First-principles data

Within DFT-r2SCAN, AlVNb2O8 (Cm) (spin-restricted) (remark: doubtful) is found to have a unit cell dimension a of 12.16 angstrom.
Within rev-vdW-DF2, VTe2 (R3m) (P = 1.5 GPa) is found to have a unit cell dimension a of 3.570 angstrom, a unit-cell edge length c of 19.60 angstrom, a ρ of 7.051 g/cm^3, an average nearest-neighbor distance ⟨d_NN⟩ of 2.686 angstrom, a shortest Te–neighbor distance in the first coordination shell of 2.683 angstrom and a maximum distance from Te to its first-shell neighbors of 2.693 angstrom.
Within DFT-r2SCAN, Hf2TiW3C2 (P3m1) is found to have a unit cell dimension a of 3.050 angstrom, a unit-cell edge length c of 14.79 angstrom, a ρ of 13.67 g/cm^3, an average nearest-neighbor distance ⟨d_NN⟩ of 2.357 angstrom, a shortest W–neighbor distance in the first coordination shell of 2.126 angstrom and a maximum distance from W to its first-shell neighbors of 2.138 angstrom.
Within DFT-r2SCAN, Cs3Au2I (P4/mmm) is found to have a unit cell dimension a of 4.412 angstrom, a unit-cell edge length c of 13.14 angstrom, a ρ of 5.971 g/cm^3 and an average nearest-neighbor distance ⟨d_NN⟩ of 3.784 angstrom.
PtAg3Au3In5 (P3m1) was studied in DFT-r2SCAN (remark: doubtful: the k-mesh, or the interpolation on it, may be too coarse), where its unit cell dimension a equals 5.649 angstrom and its unit-cell edge length c equals 9.408 angstrom.
Within DFT-r2SCAN, HgGeBi2 (I-42d) (-1.6% uniaxial deformation along [110]) is found to have a unit cell dimension a of 6.585 angstrom, a unit-cell edge length c of 12.88 angstrom, a ρ of 8.218 g/cm^3, an average nearest-neighbor distance ⟨d_NN⟩ of 2.797 angstrom, a shortest Ge–neighbor distance in the first coordination shell of 2.765 angstrom and a maximum distance from Ge to its first-shell neighbors of 2.771 angstrom.
Within DFT-HSE06, PbCd3SeTe3 (Pmm2) (+1% equibiaxial strain in (001)) is found to have a unit cell dimension a of 4.757 angstrom, a lattice parameter b of 9.345 angstrom, a unit-cell edge length c of 6.611 angstrom, a ρ of 5.685 g/cm^3, an average nearest-neighbor distance ⟨d_NN⟩ of 2.801 angstrom and a shortest Se–neighbor distance in the first coordination shell of 2.699 angstrom.
Pd3Ni3Ag2AuSn6 (R3) was studied in DFT-r2SCAN, where its unit cell dimension a equals 7.549 angstrom, its unit-cell edge length c equals 16.49 angstrom, its ρ equals 9.920 g/cm^3, its average nearest-neighbor distance ⟨d_NN⟩ equals 2.652 angstrom, its shortest Ag–neighbor distance in the first coordination shell equals 2.722 angstrom and its maximum distance from Ag to its first-shell neighbors equals 2.991 angstrom.